Calculated properties

With DFT (LDA), we obtain for MnCrTe2 in Pnnm a longest distance from Te to its first shell of neighbours of 2.669 Å. With DFT-PBE, we obtain for Ru2CTe in Pmn21 ((001)-plane biaxial strain: +0.8%) a longest distance from Te to its first shell of neighbours of 3.068 Å and a strain normal to the (001) plane of -1.056 %. Calculations on Sn3Pb3STe5 in Pmmm (-0.75% strain applied along the [001] axis) with DFT-r2SCAN yield a longest distance from Te to its first shell of neighbours of 3.267 Å and a mean transverse strain of 0.208 %. With DFT-PBE, we obtain for GaCuSTe in I212121 ((010)-plane biaxial strain: -1.6%) a longest distance from Te to its first shell of neighbours of 2.612 Å and a strain normal to the (010) plane of 1.830 %. With PBE+D3(BJ), we obtain for Sb2Te3 in Pnma (+1.2% strain applied along the [001] axis) a longest distance from Te to its first shell of neighbours of 3.296 Å and a mean transverse strain of -0.457 %. With r2SCAN+rVV10, we obtain for ordered Mo0.75W0.25Te2 in Imm2 a longest distance from Te to its first shell of neighbours of 2.726 Å. With DFT-PBEsol, we obtain for MgCd2HgTe4 in Cm (+1.2% uniaxial strain along [001]) a longest distance from Te to its first shell of neighbours of 2.828 Å and a mean transverse strain of -0.401 %. Calculations on Te in C2/m (P = 2 GPa) with DFT-PBEsol yield a longest distance from Te to its first shell of neighbours of 3.108 Å and a change in volume of -7.713 %. Calculations on 1T'-TaTe2 in C2/m (+1.6% biaxial strain in the (001) plane) with PBE+D3(BJ) yield a longest distance from Te to its first shell of neighbours of 2.892 Å and a strain normal to the (001) plane of -0.479 %. With DFT-PBEsol, we obtain for FeCoTe2 in Imm2 (+1.2% biaxial strain in the (001) plane) a longest distance from Te to its first shell of neighbours of 2.658 Å and a strain normal to the (001) plane of -0.951 %. Calculations on Ge2Sb2Te5 in Cm (+1.5% strain applied along the [001] axis) with DFT-r2SCAN yield a longest distance from Te to its first shell of neighbours of 3.431 Å and a mean transverse strain of -0.259 %. With rev-vdW-DF2, we obtain for Mn4SeTe3 in Pmm2 a longest distance from Te to its first shell of neighbours of 2.656 Å. Calculations on MnOTe in Imm2 ((001)-plane biaxial strain: -2%) with DFT-PBEsol yield a longest distance from Te to its first shell of neighbours of 2.678 Å and a strain normal to the (001) plane of 1.673 %. With rVV10, we obtain for Ge4STeSe2 in Pm (-1% biaxial strain in the (001) plane) a longest distance from Te to its first shell of neighbours of 2.871 Å and a strain normal to the (001) plane of 0.612 %. With PBE+D3(BJ), we obtain for ordered Al2Se1.5Te1.5 in P2/m ((001)-plane biaxial strain: -1.5%) a longest distance from Te to its first shell of neighbours of 2.851 Å and a strain normal to the (001) plane of 1.723 %. With PBE+D3(BJ), we obtain for Mo4S3Se3Te2 in Pm ((001)-plane biaxial strain: -2%) a longest distance from Te to its first shell of neighbours of 2.705 Å and a strain normal to the (001) plane of 0.866 %. Calculations on ordered ZrS1.5Te0.5 in Pmn21 ((010)-plane biaxial strain: -1%) with rev-vdW-DF2 yield a longest distance from Te to its first shell of neighbours of 2.963 Å and a strain normal to the (010) plane of 0.696 %. With rev-vdW-DF2, we obtain for Ge2BiSb3Te8 in Pm ((001)-plane biaxial strain: -1.6%) a longest distance from Te to its first shell of neighbours of 3.257 Å and a strain normal to the (001) plane of 1.851 %. Calculations on Ge8S2Se5Te in Pm (-2% strain applied along the [100] axis) with rev-vdW-DF2 yield a longest distance from Te to its first shell of neighbours of 2.789 Å and a mean transverse strain of 0.666 %. Calculations on Zn2MgSeTe2 in Imm2 ((001)-plane biaxial strain: -0.8%) with DFT-PBEsol yield a longest distance from Te to its first shell of neighbours of 2.753 Å and a strain normal to the (001) plane of 0.975 %. With PBE+D3(BJ), we obtain for MoTiSe2Te2 in Pm (P = 0.5 GPa) a longest distance from Te to its first shell of neighbours of 2.771 Å and a change in volume of -1.159 %. With DFT-PBEsol, we obtain for NiBaSTe in Pmm2 (P = 4 GPa) a longest distance from Te to its first shell of neighbours of 2.492 Å and a change in volume of -6.333 %. With DFT-r2SCAN, we obtain for Mg6SeTe5 in Cmmm (+1.6% biaxial strain in the (001) plane) a longest distance from Te to its first shell of neighbours of 3.280 Å and a strain normal to the (001) plane of -0.932 %. Calculations on TaBiTe4 in Pmn21 ((001)-plane biaxial strain: -1.6%) with PBE+D3(BJ) yield a longest distance from Te to its first shell of neighbours of 3.091 Å and a strain normal to the (001) plane of 1.485 %. With DFT-PBE, we obtain for Sn2Cd2S3Te in Pmmm (P = 2 GPa) a longest distance from Te to its first shell of neighbours of 2.983 Å and a change in volume of -3.335 %. Calculations on ordered W0.5Mo0.5Te2 in P21/m ((001)-plane biaxial strain: +1.2%) with rVV10 yield a longest distance from Te to its first shell of neighbours of 2.906 Å and a strain normal to the (001) plane of -1.583 %. With DFT-r2SCAN, we obtain for ordered CdSe0.25Te0.75 in Cm ((100)-plane biaxial strain: +2.4%) a longest distance from Te to its first shell of neighbours of 2.894 Å and a strain normal to the (100) plane of -1.886 %. With PBE+D3(BJ), we obtain for BiSbTe3 in P2/m (+2% strain applied along the [010] axis) a longest distance from Te to its first shell of neighbours of 3.220 Å and a mean transverse strain of -0.662 %. Calculations on MnSeTe in P21/c (+2.4% strain applied along the [001] axis) with DFT-PBEsol yield a longest distance from Te to its first shell of neighbours of 2.868 Å and a mean transverse strain of -0.290 %. Calculations on In2TeS in Ima2 (at 3 GPa) with DFT-r2SCAN yield a longest distance from Te to its first shell of neighbours of 2.801 Å and a change in volume of -9.392 %. Calculations on Se5Te in C2 (-1.5% biaxial strain in the (010) plane) with PBE+D3(BJ) yield a longest distance from Te to its first shell of neighbours of 2.654 Å and a strain normal to the (010) plane of 1.528 %. With DFT-r2SCAN, we obtain for Hg2Cd5SeTe6 in Imm2 ((001)-plane biaxial strain: +2%) a longest distance from Te to its first shell of neighbours of 2.864 Å and a strain normal to the (001) plane of -2.819 %.